DFT results

revPBE gives a neutral In vacancy in TlInS2-II (R-3m) (28-atom cell, from the pure elements) (remark: doubtful: it includes the strain energy of another functional's geometry) a formation energy of 3.82 eV. PET-MAD-S 1.6+D3(BJ) (machine-learned potential) predicts that a neutral Te-on-Cd antisite (site 5 of 5) in Cd5HgTe6 (P3m1) (36-atom cell, from the pure elements) has a formation energy of 2.56 eV. PBEsol predicts that neutral zirconium on the titanium site (site 2 of 2) in tetragonal HfO$_8$Ti$_2$Zr (I$\bar{4}$m2) (36-atom cell, from the pure elements) (remark: doubtful: it includes the strain energy of another functional's geometry) has a formation energy of 0.17 eV. PBE predicts that a neutral aluminum vacancy defect (site 1 of 6) in trigonal Al$_6$N$_5$P (P3m1) (36-atom cell, from the pure elements) (remark: doubtful: it includes the strain energy of another functional's geometry) has a formation energy of 5.74 eV. PBE predicts that a neutral F interstitial in Cu2AlGaS4 (P-3m1) (32-atom cell, from the pure elements) has a formation energy of -1.75 eV. PET-OMat-S (machine-learned potential) predicts that neutral interstitial tellurium in trigonal SSeTeZn$_3$ (P3m1) (36-atom cell, from the pure elements) has a formation energy of 2.39 eV. SevenNet-l3i5 (machine-learned potential) gives neutral interstitial oxygen in orthorhombic BaCaNb$_2$O$_6$ (Amm2) (30-atom cell, from the pure elements) a formation energy of -2.22 eV. PET-OMat-S (machine-learned potential) predicts that a neutral aluminum vacancy defect (site 2 of 2) in trigonal Al$_2$GaN$_3$ (P3m1) (24-atom cell, from the pure elements) has a formation energy of 8.70 eV. PET-OMAD-S (machine-learned potential) gives a neutral zinc vacancy defect (site 3 of 3) in trigonal SeTe$_5$Zn$_6$ (P31m) (36-atom cell, from the pure elements) a formation energy of 2.13 eV. MACE-MPA-0 (machine-learned potential) predicts that a neutral oxygen vacancy defect (next to 4 Mg and 2 Zn) in monoclinic Mg$_5$O$_7$Zn$_2$ (C2/m) (56-atom cell, from the pure elements) has a formation energy of 5.90 eV. PET-OMat-S (machine-learned potential) gives neutral lithium on the tin site in cubic AgLi$_2$Sn (Fm$\bar{3}$m) (32-atom cell, from the pure elements) a formation energy of 0.40 eV. PBEsol gives a neutral tantalum vacancy defect in alumotantite (AlO$_4$Ta) (48-atom cell, from the pure elements) a formation energy of 18.31 eV. LAK predicts that neutral nickel on the palladium site in rhombohedral Bi$_2$NiPdY$_2$ (R3m) (24-atom cell, from the pure elements) (remark: doubtful: it includes the strain energy of another functional's geometry) has a formation energy of 0.52 eV. PBEsol predicts that neutral germanium on the silicon site in hexagonal GeSi (P6$_3$/mmc) (32-atom cell, Ge-rich) has a formation energy of 0.07 eV. r2SCAN+D3(BJ) gives a neutral selenium vacancy defect (3-fold site) in orthorhombic Be$_4$CdSSe$_4$ (Imm2) (30-atom cell, from the pure elements) (remark: doubtful: it includes the strain energy of another functional's geometry) a formation energy of 3.94 eV. rev-vdW-DF2 gives neutral indium on the lithium site in tetragonal InLiO (P4/mmm) (24-atom cell, from the pure elements) (remark: doubtful: it includes the strain energy of another functional's geometry) a formation energy of 2.05 eV. r2SCAN+rVV10 predicts that a neutral aluminum vacancy defect (site 2 of 2) in rhombohedral Al$_2$As$_5$In$_3$ (R3m) (40-atom cell, from the pure elements) has a formation energy of 3.88 eV. PBE gives a neutral Cd-on-Hg antisite in CdHgSe2 (P3m1) (36-atom cell, from the pure elements) a formation energy of -0.84 eV. r2SCAN gives a neutral titanium vacancy defect (site 2 of 2) in rhombohedral HfN$_4$Ti$_3$ (R$\bar{3}$m) (32-atom cell, from the pure elements) a formation energy of 3.42 eV. PBEsol gives neutral nickel on the silicon site in orthorhombic Ni$_2$Si (Pnma) (24-atom cell, Ni-rich) a formation energy of 0.00 eV. PBEsol gives neutral interstitial oxygen in tetragonal O$_3$W (P4/nmm) (32-atom cell, O-rich) a formation energy of 3.37 eV. PBE+D4 predicts that the neutral copper interstitial in trigonal As$_2$Cd$_2$Sr (P$\bar{3}$m1) (under +1.2% of biaxial strain in the (0001) plane (on the ordered crystal's own axes), 30-atom cell, from the pure elements) (remark: doubtful: it includes the strain energy of another functional's geometry) has a formation energy of 1.53 eV. r2SCAN predicts that neutral silicon on the germanium site (next to 1 Pb and 3 Si) in trigonal Ge$_2$PbSi (P3m1) (32-atom cell, from the pure elements) has a formation energy of 0.20 eV. LDA gives neutral phosphorus on the gallium site in chalcopyrite AlGaP$_2$ (32-atom cell, from the pure elements) (remark: doubtful: it includes the strain energy of another functional's geometry) a formation energy of 2.44 eV. PBE+D3 gives neutral interstitial tin in orthorhombic O$_2$Sn (Pbca) (48-atom cell, Sn-rich) (remark: doubtful: it includes the strain energy of another functional's geometry) a formation energy of 4.40 eV. PBE+D3(BJ) gives neutral interstitial tantalum in monoclinic S$_4$TaW (Cm) (36-atom cell, from the pure elements) a formation energy of -1.82 eV. PBE predicts that a neutral lanthanum vacancy defect (site 5 of 5) in trigonal La$_5$O$_9$Y (P3m1) (45-atom cell, from the pure elements) has a formation energy of 11.83 eV. PBEsol gives a neutral iron vacancy defect in hexagonal FePd (P6$_3$/mmc) (36-atom cell, Fe-rich) a formation energy of 1.38 eV. MACE-MPA-0 (machine-learned potential) gives a neutral Ni-on-Pd antisite in PdNiSi (P31m) (27-atom cell, from the pure elements) a formation energy of 0.40 eV. AM05 predicts that a neutral Fe-on-Ni antisite (next to 4 Ni and 8 Pt) in FePt4Ni3 (P-4m2) (32-atom cell, from the pure elements) (remark: doubtful: it includes the strain energy of another functional's geometry) has a formation energy of -0.25 eV. MACE-MPA-0 (machine-learned potential) gives the neutral lithium interstitial in monoclinic Mg$_5$O$_6$Zn (Cm) (36-atom cell, from the pure elements) a formation energy of 0.49 eV. RPBE predicts that a neutral N vacancy (next to 6 Hf) in Hf2Zr2CN3 (P-6m2) (32-atom cell, from the pure elements) (remark: doubtful: it includes the strain energy of another functional's geometry) has a formation energy of 3.71 eV.